Formula  Case  Method  Remark  Intrinsic coercive field from the path's steepest slope (forward) [MV/cm]  Intrinsic coercive field from the path's steepest slope (backward) [MV/cm]
polar orthorhombic (Pca21) HfO2 with Sr on 3.12% of the cation sites and compensating vacancies on 1.56% of the O sites  (111) film at -1% biaxial strain, one quasi-random Hf31SrO63 cell, uniform polarization reversal with the polar and spacer layers swapping roles  DFT (r2SCAN)  the same calculation in r2SCAN+rVV10 missed its lab check; real films switch at far lower fields  14.2  12.2
polar o-ZrO₂ with 6.25% of the cations replaced by Er and 1.56% of the O sites left vacant as compensation  zero stress, single Zr₃₀Er₂O₆₃ SQS, homogeneous polarization switching via Pbcm, O ions crossing the cation planes  r2SCAN+rVV10  this method missed its lab check; real films switch at far lower fields  15.3  14.0
polar orthorhombic (Pca21) HfO2 with Sr on 3.12% of the cation sites and compensating vacancies on 1.56% of the O sites  stress-free, one quasi-random Hf31SrO63 cell, uniform polarization reversal through the tetragonal structure  r2SCAN+rVV10  this method missed its lab check; real films switch at far lower fields  15.9  12.0
polar orthorhombic (Pca21) ZrO2  (001) film at +3% biaxial strain, uniform polarization reversal with oxygen crossing the cation planes, through Pbcm  DFT-PBEsol  the same calculation in r2SCAN+rVV10 missed its lab check; real films switch at far lower fields  13.9  13.8
polar orthorhombic (Pca21) HfO2 with In on 6.25% of the cation sites and Ta on 6.25% of the cation sites  stress-free, one quasi-random Hf28In2Ta2O64 cell, uniform polarization reversal through the tetragonal structure  r2SCAN+rVV10  this method missed its lab check; real films switch at far lower fields  17.9  17.9
Pca21-phase HfO₂ doped with 6.25% Al and 6.25% Y (cation-site basis) and containing 3.12% compensating O vacancies (O-site basis)  zero stress, single Hf₂₈Al₂Y₂O₆₂ SQS cell, homogeneous polarization switching with polar and spacer layers interchanged  r2SCAN+rVV10  this method missed its lab check; the polar phase is strongly distorted; real films switch at far lower fields  7.1  4.3
polar o-ZrO₂ with 6.25% of the cations replaced by Sc and 1.56% of the O sites left vacant as compensation  (001) epitaxial film, biaxial strain of -2%, alloy modelled by one Zr₃₀Sc₂O₆₃ SQS, spatially uniform switching by oxygen transit through the metal planes, via Pbcm  DFT (r2SCAN)  the same calculation in r2SCAN+rVV10 missed its lab check; real films switch at far lower fields  16.3  16.9
polar orthorhombic (Pca21) ZrO2 with Nb on 12.5% of the cation sites and compensating vacancies on 3.12% of the cation sites  stress-free, one quasi-random Zr27Nb4O64 cell, uniform polarization reversal with the polar and spacer layers swapping roles  DFT (LDA)  the same calculation in r2SCAN+rVV10 missed its lab check; real films switch at far lower fields  11.1  7.9
w-Al₀.₆₇Sc₀.₃₃N:B with B at 16.7% of cation sites  biaxially strained (-3%) (0001) film, single Al₂₄Sc₁₆B₈N₄₈ SQS, coherent polarization reversal through the layered hexagonal phase  DFT (LDA)  the same calculation in r2SCAN+rVV10 missed its lab check; real films switch at far lower fields  30.9  29.3
w-ZnO:Mg with Mg at 16.7% of cation sites  biaxially strained (+2%) (0001) film, single Zn₄₀Mg₈O₄₈ SQS, coherent polarization reversal through the layered hexagonal phase  DFT (r2SCAN)  the same calculation in r2SCAN+rVV10 missed its lab check; real films switch at far lower fields  16.7  16.7
polar o-ZrO₂ with 3.12% of the cations replaced by Mg and 1.56% of the O sites left vacant as compensation  uniform switching with polar-spacer interchange, (001) film, ε_biax = +2%, one quasirandom Zr₃₁MgO₆₃ cell  r2SCAN+rVV10  this method missed its lab check; the path passes a structure below both polar states; real films switch at far lower fields  30.4  21.7
wurtzite Al₀.₇₅Sc₀.₂₅N doped with Zr (6.25% of cation sites), charge-compensated by cation vacancies (2.08% of cation sites)  unstressed, one Al₃₂Sc₁₂Zr₃N₄₈ SQS, uniform polarity inversion across the flat-layer hexagonal state  DFT (r2SCAN)  the same calculation in r2SCAN+rVV10 missed its lab check; real films switch at far lower fields  14.5  13.5
w-GaN:Sc with Sc at 8.33% of cation sites  biaxially strained (0%) (0001) film, single Ga₄₄Sc₄N₄₈ SQS, coherent polarization reversal through the layered hexagonal phase  DFT-PBEsol  the same calculation in r2SCAN+rVV10 missed its lab check; real films switch at far lower fields  39.0  39.0
polar orthorhombic (Pca21) HfO2 with Ca on 6.25% of the cation sites and compensating vacancies on 3.12% of the O sites  stress-free, one quasi-random Hf30Ca2O62 cell, uniform polarization reversal with oxygen crossing the cation planes, through Pbcm  DFT-PBEsol  the same calculation in r2SCAN+rVV10 missed its lab check; real films switch at far lower fields  19.4  19.4
w-GaN:In with In at 33.3% of cation sites  biaxially strained (0%) (0001) film, single Ga₃₂In₁₆N₄₈ SQS, coherent polarization reversal through the layered hexagonal phase  DFT (LDA)  the same calculation in r2SCAN+rVV10 missed its lab check; real films switch at far lower fields  41.5  42.5
polar o-Hf₀.₅Zr₀.₅O₂ with 6.25% of the cations replaced by Fe and 1.56% of the O sites left vacant as compensation  no applied stress, one quasirandom Hf₁₅Zr₁₅Fe₂O₆₃ supercell, single-domain homogeneous reversal by way of the T phase (P4_2/nmc)  DFT (LDA)  the same calculation in r2SCAN+rVV10 missed its lab check; the tetragonal structure is distorted; real films switch at far lower fields  11.2  10.5